LAK + defect scattering theory run on RuAl (Pm-3m), Ni on Ru's site (remark: not checked against measurements) finished: specific residual resistivity (dilute limit) = 1.84 μΩ cm per at.%